First-principles data

O vacancy with added 2 H near the interface of amorphous Al2O3 on β-Ga2O3(-201), 1.1 Å into the β-Ga2O3 from interface 1 by r²SCAN (remark: one site in one model; a metastable level in HSE06; the passivant doesn't stay bonded at the defect; includes a wider rearrangement of the stack; the same calculation in HSE06 missed its lab check) -> transition level above valence band of β-Ga2O3 (+4/+3) 1.78 eV, transition level above valence band of β-Ga2O3 (+3/+2) 1.31 eV